DFT results

According to DFT-HSE06, monoclinic La₂In₂Zn₂TeSe₅ (Pm, No. 6) has a density of 5.001 g/cm³, a mean distance to the nearest neighbour of 2.783 Å, a lattice constant a of 9.407 Å, a lattice constant b of 4.293 Å, a lattice constant c of 9.846 Å and a β of the conventional cell of 104.3 °.
According to DFT-r2SCAN, monoclinic Ni₄Co₄Si₃Ge (Pm, No. 6) has a density of 8.121 g/cm³, a mean distance to the nearest neighbour of 2.296 Å, a lattice constant a of 4.961 Å, a lattice constant b of 3.669 Å, a lattice constant c of 7.049 Å and a β of the conventional cell of 90.10 °.
At the DFT-PBEsol level, monoclinic CsRbGd₂Se₄ (P2/m, No. 10) shows a density of 5.656 g/cm³, a mean distance to the nearest neighbour of 3.032 Å, a mean distance from Rb to its 6 nearest neighbours of 3.470 Å and a mean distance from Cs to its 6 nearest neighbours of 3.484 Å.
According to DFT-r2SCAN, monoclinic CaMgMo₂O₈ (P2, No. 3) has a density of 4.460 g/cm³, a mean distance to the nearest neighbour of 1.876 Å, a mean distance from Mg to its 6 nearest neighbours of 2.159 Å and a mean distance from Ca to its 6 nearest neighbours of 2.306 Å.
At the DFT-r2SCAN level, tetragonal CoNi₃Ag₂Al₆ (I4mm, No. 107) shows a density of 6.455 g/cm³, a mean distance to the nearest neighbour of 2.514 Å, a lattice constant a of 4.050 Å, a lattice constant c of 19.22 Å, a mean distance from Co to its 8 nearest neighbours of 2.464 Å and a mean distance from Ni to its 8 nearest neighbours of 2.473 Å.
According to DFT-r2SCAN, monoclinic ZrTi₅N (Cm, No. 8) has a density of 5.006 g/cm³, a mean distance to the nearest neighbour of 2.104 Å, a lattice constant a of 5.339 Å, a lattice constant b of 8.875 Å, a lattice constant c of 4.825 Å and a β of the conventional cell of 90.99 °.
According to DFT-r2SCAN, monoclinic Zn₂Al₂InMnS₈ (C2/m, No. 12) has a density of 3.827 g/cm³, a mean distance to the nearest neighbour of 2.378 Å, a lattice constant a of 12.52 Å, a lattice constant b of 7.140 Å, a lattice constant c of 7.172 Å and a β of the conventional cell of 124.2 °.
At the DFT-r2SCAN level, orthorhombic HfTa₂TiSi₂ (Pmc2₁, No. 26) shows a density of 10.87 g/cm³, a mean distance to the nearest neighbour of 2.609 Å, a lattice constant a of 5.080 Å, a lattice constant b of 6.220 Å, a lattice constant c of 6.228 Å and a mean distance from Ti to its 15 nearest neighbours of 3.032 Å.